Computed values

1. AlGa$_2$PAs$_2$ (I$\bar{4}$m2), -3.6% biaxial strain parallel to (100): r2SCAN+D3(BJ) calculated band gap 0.96 eV